Calculated properties

## rhombohedral CaNi₄O₈ (R3̄m, no. 166)
DFT (PBE) results
largest spin moment on one atom: 1.255 μB

## Sc2Fe4Al3B3 (Cmcm)
DFT (PBE) results
largest spin moment on one atom: 0.530 μB

## cubic Co₂Si (Fm3̄m, no. 225), spins alternating (110) planes
DFT-LDA results
largest spin moment on one atom: 0.000 μB

## monoclinic Hf₂TiVO₈ (Cm, no. 8), +3.6% biaxial strain in the (001) plane
DFT (PBEsol) results
largest spin moment on one atom: 0.972 μB
mean in-plane stress, positive in tension: 7.592 GPa

## hexagonal MnSe (P6₃/mmc, no. 194), +1.5% biaxial strain in the (10-10) plane, other dimensions held
DFT (PBEsol) results
largest spin moment on one atom: 3.923 μB
energy relative to the unstrained cell: 3.276 meV/atom
mean in-plane stress, positive in tension: 2.091 GPa

## orthorhombic TiNbO₄ (Pca2₁, no. 29), -2.4% biaxial strain in the (100) plane
DFT (PBEsol) results
largest spin moment on one atom: 0.351 μB

## tetragonal Cu₂GaVSe₄ (I4̄, no. 82), on the lattice of Cu2GaAlSe4
DFT (PBE) results
largest spin moment on one atom: 1.785 μB

## orthorhombic Na₂CoGeO₄ (Pmn2₁, no. 31), spins alternating (001) planes
DFT (PBEsol) results
largest spin moment on one atom: 2.416 μB
energy relative to the ferromagnetic start: 1.83 meV per Co atom
experimental value: Na2CoGeO4 (phase not stated): ordered moment = 3 μB (for Co, 1.2 K)